Calculated properties

a 6-atom Al cluster on β-Si3N4(10-10) with 4.5 NH2 and 4.5 NH per nm², lowest heaped or upright form by r2SCAN+rVV10 => minimum intra-cluster Al-Al bond length 2.50 Å, closest contact with a surface N atom 2.02 Å, total Hirshfeld spin moment of the cluster 0.0 Bohr magnetons, metal–support adhesion energy of the whole cluster, with the free cluster held in its adsorbed shape (positive if bound) 3.26 eV